Computed values

With MACE-MPA-0 (machine-learned potential), we obtain for Mg2Ag3Hg (space group P-3m1) a bulk modulus K of 63 GPa.

Calculations on AlInSe2 (space group P4/mmm) ((1,1) superlattice) with MACE-MPA-0 (machine-learned potential) yield a bulk modulus K of 45 GPa.

Calculations on Ga2GeTe (space group R-3m) with PET-OMat-S (machine-learned potential) yield a bulk modulus K of 55 GPa.

With HSE06, we obtain for CoNiIr4Si4 (space group P-3m1) ((1,1) superlattice) a bulk modulus K of 245 GPa.

Calculations on BaPbTi2S6 (space group P4/mmm) (1 + 1 superlattice) with PBEsol yield a bulk modulus K of 85 GPa.

With PET-OMAD-S (machine-learned potential), we obtain for Ru3P2 (space group P-3m1) a bulk modulus K of 229 GPa.

Calculations on KNaCu2Te2 (space group P-3m1) with r2SCAN yield a bulk modulus K of 35 GPa.

Calculations on Hf3Zr3N2 (space group R32) ((1,1) superlattice) with SevenNet-l3i5 (machine-learned potential) yield a bulk modulus K of 134 GPa.

Calculations on Sc3BiSbTe (space group P2/c) ((2,2) superlattice) with PET-OMAD-S (machine-learned potential) yield a bulk modulus K of 71 GPa.

Calculations on rocksalt InP with r2SCAN yield a bulk modulus K of 85 GPa. In experiments on it, the bulk modulus is 130 GPa (6-coordinate, high-pressure phase).

With r²SCAN+rVV10, we obtain for MnIr2Co (space group P4/mmm) (remark: doubtful) a bulk modulus K of 232 GPa.

Calculations on La2ZrTiSi2 (space group P-4m2) with MACE-MPA-0 (machine-learned potential) yield a bulk modulus K of 56 GPa.

With EAM (force field), we obtain for Ta2WFe (space group P4/mmm) a bulk modulus K of 184 GPa.

With PET-OMat-S (machine-learned potential), we obtain for FeReAu2Ga4 (space group Pmm2) ((1,1) superlattice) a bulk modulus K of 127 GPa.

With PET-OMat-S (machine-learned potential), we obtain for Ni2Pd2Si (space group Cmmm) (1 + 1 superlattice) a bulk modulus K of 161 GPa.

Calculations on W2SiGe3 (space group Amm2) with r2SCAN yield a bulk modulus K of 200 GPa.